Relaxed structures from a DFT study of one Pd atom on free-standing monolayer 1H-MoS2 with two S vacancies, one in each face and as close as they can be, at 4% biaxial tension

They can include metastable forms and reference structures, such as a clean host or a free molecule. Learned potentials proposed many of the starting structures, and made any amorphous part.

A slab (Mo27PdS52), relaxed in r2SCAN+rVV10:
80
Lattice="14.8468 8.5718 0 -14.8468 8.5718 0 0 0 17" pbc="T T F"
S -1.62 2.812 6.796
S 1.618 2.812 6.796
S -4.946 2.878 6.8
S 4.944 2.878 6.8
S -6.607 5.741 6.802
S -3.295 5.722 6.801
S -0.001 5.705 6.809
S 3.293 5.722 6.801
S 6.604 5.741 6.802
S -9.928 5.754 6.809
S 9.925 5.754 6.809
S -11.624 8.603 6.796
S -8.266 8.598 6.801
S -4.95 8.595 6.802
S -1.65 8.588 6.803
S 1.648 8.588 6.803
S 4.948 8.595 6.802
S 8.263 8.598 6.801
S 11.621 8.603 6.796
S -6.594 11.457 6.803
S -3.289 11.465 6.802
S -0.001 11.458 6.801
S 3.287 11.465 6.802
S 6.591 11.457 6.803
S -1.607 14.371 6.797
S 1.604 14.371 6.797
Mo -1.601 0.947 8.315
Mo 1.599 0.947 8.315
Mo -6.601 3.834 8.318
Mo -3.293 3.811 8.317
Mo -0.001 3.777 8.324
Mo 3.29 3.811 8.317
Mo 6.599 3.834 8.318
Mo -11.598 6.719 8.325
Mo -8.263 6.696 8.319
Mo -4.948 6.685 8.318
Mo -1.649 6.675 8.319
Mo 1.647 6.675 8.319
Mo 4.946 6.685 8.318
Mo 8.261 6.697 8.319
Mo 11.595 6.719 8.325
Mo -6.605 9.548 8.318
Mo -0.001 9.546 8.319
Mo 6.603 9.548 8.318
Mo -9.922 9.552 8.317
Mo -3.297 9.552 8.318
Mo 3.294 9.552 8.318
Mo 9.92 9.552 8.317
Mo -4.938 12.414 8.319
Mo -1.636 12.423 8.318
Mo 1.633 12.423 8.318
Mo 4.935 12.414 8.319
Mo -0.001 15.32 8.316
S -1.63 2.801 9.838
S 1.627 2.801 9.838
S -4.946 2.878 9.833
S 4.944 2.878 9.833
S -6.606 5.741 9.834
S -3.296 5.721 9.834
S -0.001 5.708 9.832
S 3.294 5.721 9.834
S 6.603 5.741 9.834
S -9.925 5.753 9.833
S 9.922 5.753 9.833
S -11.629 8.617 9.838
S -8.266 8.6 9.835
S -4.95 8.595 9.834
S -1.65 8.588 9.835
S 1.648 8.588 9.835
S 4.948 8.595 9.833
S 8.264 8.6 9.834
S 11.626 8.617 9.838
S -6.594 11.456 9.835
S -3.288 11.464 9.835
S -0.001 11.457 9.833
S 3.285 11.464 9.835
S 6.592 11.456 9.835
S -1.592 14.369 9.839
S 1.59 14.369 9.839
Pd -0.001 0.024 10.204
